Computed values

| compound | symmetry | case | method | result |
|---|---|---|---|---|
| Ag3VO4 | C2/c | - | DFT-PBE | electron band mass 1.25 m0 |
| NbWS4 | - | sheet | r²SCAN+SOC | density of states within about 0.2 eV of the Fermi energy 0.395 states/eV per atom |
| Ta2NbN3 | P-62m | - | DFT-PBE | length of lattice vector a 5.233 Å; unit-cell parameter c 2.918 Å; density 11.92 g/cc; mean nearest-neighbour (NN) spacing 2.098 Å |
| Sr2ZrSnO6 | C2/m | - | r²SCAN+rVV10 | electron band mass 0.50 m0 |
| InBi | P4/nmm | - | revPBE | density of states within about 0.2 eV of the Fermi energy 0.297 states/eV per atom; mean magnitude of the group velocity on the Fermi surface 6.402 10⁵ m/s |
| L12 MnPt3 | - | - | DFT-r2SCAN | formation energy from the elements -0.52 eV atom⁻¹ |
| MnAl3 | Pm-3m | - | LDA (VWN) | density of states within about 0.2 eV of the Fermi energy 0.574 states/eV per atom; mean magnitude of the group velocity on the Fermi surface 4.035 10⁵ m/s; spin polarisation near the Fermi level -39.40 %; largest atomic spin magnetic moment 1.919 μB |
| K2LiFeH6 | P4/mmm | - | PET-OMat-S (machine-learned potential) | average volume per atom 11.9 Å^3/atom |